Simulation summary

According to r²SCAN + transition-state theory with a kT/h prefactor, a near-interface Si dangling bond backed by three O, SiO₂ on Si(001) (3.1 Å into the amorphous SiO2 from interface 1, total charge 0, reaction: Si• + HF → Si-F + H) (remark: one path at one site in one model; the products have a lower arrangement; not checked against measurements) has a log10 k_r (s⁻¹, ZPE-corrected, T = 125 °C) of -8.8 and a log10 k_r (s⁻¹, ZPE-corrected, T = 400 °C) of 0.3.
According to HISS + transition-state theory with a kT/h prefactor, Si dangling bond with two Si and one O back bonds near the Si(001)/HfO₂ interface (0.4 Å into the Si from interface 1, the upper (001) face of Si against HfO2, total charge 0, reaction: Si-H → bare Si + H in a nearby bond) (remark: one path at one site in one model; the products have a lower arrangement; the same calculation in HSE06 missed its lab check) has a log10 k_r (s⁻¹, ZPE-corrected, T = 125 °C) of 10.2 and a log10 k_r (s⁻¹, ZPE-corrected, T = 400 °C) of 11.6.